DFT results

compound & symmetry & system & method & result \\
\hline
ordered ZrS$_{0.2}$Se$_{1.8}$ & P3m1 & - & rVV10 & calculated smallest direct gap 0.825 eV \\
CsNbO$_3$ (caesium niobate) & R3m & - & WC & calculated smallest direct gap 3.799 eV \\
C$_2$H$_6$Cd & P2$_1$/c & +4.5% shear strain between [010] and [100] & sX-LDA & calculated smallest direct gap 4.298 eV \\
ScOF (scandium oxyfluoride) & R$\bar{3}$m & - & DD-RSH-CAM & calculated smallest direct gap 8.259 eV \\
Hg3AsCl2Br & Pm & - & HSE06 & calculated smallest direct gap 1.089 eV \\
HgAuCsS$_2$ & Cmme & - & HSE06 & calculated smallest direct gap 2.736 eV \\
ordered GeSe$_{0.25}$Te$_{0.75}$ & Pmc2$_1$ & +3% biaxial strain in the (001) plane, other dimensions held & evGW0@r2SCAN & calculated smallest direct gap 0.674 eV \\
Li2MgGeTe4 & I-4 & - & HSE06 & calculated smallest direct gap 2.179 eV; hole mass (harmonic mean over directions) 0.434 m_e \\
ordered LiIn$_{0.5}$Al$_{0.5}$Se$_{0.75}$S$_{1.25}$ & P1 & - & r2SCAN & calculated smallest direct gap 3.167 eV \\
C$_{10}$H$_{10}$I$_2$N$_2$Pd & C2/m & - & HSE06 & calculated smallest direct gap 2.985 eV; hole mass (harmonic mean over directions) 2.214 m_e \\
Ga$_2$LaAg$_3$O$_6$ & C2/m & -1% uniaxial strain along [100] & r2SCANh+SOC & calculated smallest direct gap 2.143 eV \\
W$_3$S$_2$Se$_4$ & P3m1 & - & sX-LDA & calculated smallest direct gap 1.073 eV \\